Calculated properties

wurtzite Al0.75Sc0.25N with Gd on 4.17% of the cation sites, stress-free, one quasi-random Al34Sc12Gd2N48 cell, uniform polarization reversal through the layered hexagonal structure; r2SCAN+rVV10 (remark: 4f levels left out); average volume per cation in the transition-state structure 21.95 Å^3; lattice parameter ratio c/a of the transition-state structure 1.270; calculated energy band gap (at the transition state) 2.09 eV
ZrO2 in the polar orthorhombic phase (space group Pca2_1, No. 29) with uncompensated V_O on 4.69% of O sites, Zr32O61 periodic cell, no epitaxial constraint, relaxed lattice; r2SCAN+rVV10; cell volume normalized per cation site 33.70 Å^3; average anion off-centring along the polar direction, relative to the fluorite sites 0.318 Å
Pca2₁ HfO2 with 3.12% Al on cation sites and 1.56% F on anion sites, unstressed, one Hf31AlO63F SQS, +P to −P along the lowest unconstrained path located, 32 f.u. switched; r2SCAN+rVV10; average volume per cation in the transition-state structure 32.73 Å^3; calculated energy band gap (at the transition state) 4.91 eV
barium-doped Hf0.5Zr0.5O2 in the polar Pca2_1 phase, Ba on 6.25% of cation sites with compensating V_O on 3.12% of O sites, (001) film, -2% epitaxial strain, one Hf15Zr15Ba2O62 SQS supercell; r2SCAN+rVV10; cell volume normalized per cation site 33.24 Å^3; average anion off-centring along the polar direction, relative to the fluorite sites 0.315 Å; mean biaxial stress (tension positive) -8.6 GPa
Ca,Ta-codoped polar orthorhombic ZrO2 (Pca2₁) with 3.12% Ca and 6.25% Ta on the cation sites, fully relaxed, one Zr29Ta2CaO64 SQS, uniform switching through the tetragonal P4_2/nmc structure; r2SCAN+rVV10; average volume per cation in the transition-state structure 33.97 Å^3; calculated energy band gap (at the transition state) 4.34 eV
h-BN-like GaN with 50% Er substitution on the cation sublattice, layers constrained to be planar, fully relaxed Ga24Er24N48 supercell, one special quasi-random structure; r2SCAN+rVV10; cell volume normalized per cation site 27.53 Å^3; lattice constant ratio (c/a) 1.314
Ca-doped antipolar orthorhombic Pbca Hf0.5Zr0.5O2 with 3.12% Ca on the cation sites and 1.56% charge-compensating O vacancies on the O sites, in-plane lattice fixed to the polar phase's (001) plane at -1% biaxial strain, most stable orientation of this phase, one Zr16Hf15CaO63 special quasirandom structure; r2SCAN+rVV10; cell volume normalized per cation site 33.19 Å^3; mean biaxial stress (tension positive) -3.2 GPa
Pca2₁ ZrO2 with 3.12% La on cation sites and 1.56% F on anion sites, fully relaxed at zero stress, one Zr31LaO63F special quasirandom structure, uniform switching path that exchanges the polar and spacer layers; r2SCAN+rVV10; average volume per cation in the transition-state structure 34.43 Å^3; calculated energy band gap (at the transition state) 4.61 eV
wurtzite AlN with In on 16.7% of the cation sites, (0001) film at -2% biaxial strain, one quasi-random Al40In8N48 cell; r2SCAN+rVV10; cell volume normalized per cation site 21.59 Å^3; lattice constant ratio (c/a) 1.660; average internal parameter u 0.3749; mean biaxial stress (tension positive) -9.5 GPa
Ca,Mo co-doped antipolar orthorhombic Pbca HfO2 with 6.25% Ca and 6.25% Mo on the cation sites, fully relaxed Hf28Ca2Mo2O64 supercell, one special quasi-random structure; r2SCAN+rVV10; cell volume normalized per cation site 33.00 Å^3
Ga-doped antipolar orthorhombic Pbca Hf0.5Zr0.5O2 with 6.25% Ga on the cation sites and 1.56% charge-compensating O vacancies on the O sites, fully relaxed Hf15Zr15Ga2O63 supercell, one special quasi-random structure; r2SCAN+rVV10; cell volume normalized per cation site 33.07 Å^3
HfO2 (Pca2₁) doped with Ce at 6.25% of the cation sublattice, (001) film, +2% biaxial strain, Hf30Ce2O64 SQS cell, homogeneous polarization switching with polar and spacer layers interchanged; r2SCAN+rVV10; average volume per cation in the transition-state structure 34.77 Å^3; calculated energy band gap (at the transition state) 2.36 eV
Ge-doped layered hexagonal GaN with charge-compensating cation vacancies (Ge on 12.5%, vacancies on 4.17% of cation sites), layers held flat, fully relaxed Ga40Ge6N48 supercell, one special quasi-random structure; r2SCAN+rVV10; cell volume normalized per cation site 22.01 Å^3; lattice constant ratio (c/a) 1.432
polar o-phase of ZrO2 (Pca2_1) with Si substituting 6.25% of the cations and 1.56% of the O sites left vacant without charge compensation, unstressed, one Zr30Si2O63 SQS, +P to −P along the lowest unconstrained path located, 32 f.u. switched; r2SCAN+rVV10 (remark: the saddle is unconfirmed); average volume per cation in the transition-state structure 34.30 Å^3; calculated energy band gap (at the transition state) 1.40 eV
zinc-blende phase of AlN in which beryllium substitutes for 8.33% of the cations and oxygen for 8.33% of the anions, fully relaxed Al44Be4N44O4 supercell, one special quasi-random structure; r2SCAN+rVV10; cell volume normalized per cation site 20.39 Å^3
aluminum-doped HfO2 in the polar Pca2_1 phase, Al on 6.25% of cation sites with compensating V_O on 1.56% of O sites, fully relaxed, one Hf30Al2O63 SQS, uniform switching through the tetragonal P4_2/nmc structure; r2SCAN+rVV10 (remark: the tetragonal structure is distorted); average volume per cation in the transition-state structure 33.11 Å^3; calculated energy band gap (at the transition state) 4.35 eV
polar Pca2₁ orthorhombic ZrO2, on a (001) polar-phase template at +3% epitaxial strain, each phase in its own minimum-energy orientation; r2SCAN+rVV10; cell volume normalized per cation site 35.16 Å^3; mean biaxial stress (tension positive) 9.0 GPa
polar orthorhombic (Pca21) Hf0.5Zr0.5O2 with Ge on 6.25% of the cation sites, (111) film at -1% biaxial strain, one quasi-random Hf15Zr15Ge2O64 cell, uniform polarization reversal through the tetragonal structure; r2SCAN+rVV10 (remark: the tetragonal structure is distorted); average volume per cation in the transition-state structure 33.38 Å^3; calculated energy band gap (at the transition state) 4.63 eV
Hf0.25Zr0.75O2 (Pca2₁) doped with Ce at 6.25% of the cation sublattice, unstressed, one Zr23Hf7Ce2O64 SQS, +P to −P along the lowest unconstrained path located, 32 f.u. switched; r2SCAN+rVV10; average volume per cation in the transition-state structure 34.20 Å^3; calculated energy band gap (at the transition state) 2.55 eV
iron-doped Hf0.5Zr0.5O2 in the polar Pca2_1 phase, Fe on 6.25% of cation sites with compensating V_O on 1.56% of O sites, unstressed, one Hf15Zr15Fe2O63 SQS, +P to −P along the lowest unconstrained path located, 32 f.u. switched; r2SCAN+rVV10; average volume per cation in the transition-state structure 33.43 Å^3; calculated energy band gap (at the transition state) 2.17 eV
Sc,V-codoped polar orthorhombic ZrO2 (Pca2₁) with 6.25% Sc and 6.25% V on the cation sites, fully relaxed Zr28Sc2V2O64 supercell, one special quasi-random structure; r2SCAN+rVV10; cell volume normalized per cation site 33.86 Å^3; average anion off-centring along the polar direction, relative to the fluorite sites 0.225 Å
polar orthorhombic (Pca21) HfO2 with Al on 6.25% of the cation sites and compensating vacancies on 1.56% of the O sites, clamped to the polar phase's (001) plane at +1% biaxial strain, in its own lowest orientation, one quasi-random Hf30Al2O63 cell; r2SCAN+rVV10; cell volume normalized per cation site 33.13 Å^3; mean biaxial stress (tension positive) 2.3 GPa
(Ca, Hf)-codoped w-AlN with Ca on 16.7% and Hf on 16.7% of cation sites, (0001) film, +3% epitaxial strain, one Al32Ca8Hf8N48 SQS supercell; r2SCAN+rVV10; cell volume normalized per cation site 24.83 Å^3; lattice constant ratio (c/a) 1.463; average internal parameter u 0.4043; mean biaxial stress (tension positive) 7.7 GPa
Pca2₁ HfO2 with 6.25% V on cation sites and 3.12% N on anion sites, fully relaxed, one Hf30V2O62N2 SQS, uniform switching through the tetragonal P4_2/nmc structure; r2SCAN+rVV10; average volume per cation in the transition-state structure 33.30 Å^3; calculated energy band gap (at the transition state) 2.33 eV